{"formula": "lithium iron nitride (Li₃FeN₂)", "sg": "Ibam", "xc": "r²SCAN+rVV10", "bulk modulus [GPa]": 96}